| compound | space group | case | theory | remark | formation energy [eV] |
|---|---|---|---|---|---|
| trigonal SnGe5 | P3m1 | neutral missing Ge atom (VGe) (site 7 of 10), Sn-rich case, periodic cell with 48 atoms | r2SCAN | - | 2.70 |
| FeB2O4 | C2/c | neutral O vacancy (4-fold site), 28-atom cell, from the pure elements | PBEsol | not the ground state | 5.39 |
| trigonal InGa2AlSe4 | P3m1 | neutral Al on the Se site (AlSe) (site 3 of 8), 48-atom simulation cell, with respect to the elemental phases | PET-OMat-S+D3(BJ) (machine-learned potential) | - | 3.25 |
| triclinic SrMg11Ni | P-1 | neutral missing Mg atom (VMg) (next to 10 Mg), 26-atom simulation cell, with respect to the elemental phases | SevenNet-l3i5 (machine-learned potential) | - | 0.48 |